Calculations on the recoil ejection of MoCl from the surface of pristine Mo(100) after an uptake of 1.3 Cl atoms nm⁻² (outward normal recoil on the MoCl moiety as a whole, bridging ligands shared with neighbours included, surface coordination 9 Mo-Mo/1 Cl-Mo, Mo 2.11 Å down from the highest atom, 0.79 nm² surface cell, 0 K, 8.232 eV, one trajectory) with r2SCAN molecular dynamics yield a kinetic energy of the MoCl along the normal (at 171.19 fs) of 0.87 eV, a kinetic energy of the MoCl along the normal (at 220.31 fs) of 0.51 eV and a kinetic energy of the MoCl along the normal (at 287.29 fs) of 0.33 eV.